Calculated properties

AuPdIn8 (C222) | MACE-MPA-0 (machine-learned potential) | shear modulus (Hill average): 6.78 GPa | Young's modulus (Hill average): 19.32 GPa | Poisson's ratio (Hill average): 0.424 | longitudinal speed of sound in a polycrystal: 2.523 km/s | transverse speed of sound in a polycrystal: 0.915 km/s | elastic Debye temperature: 105.8 K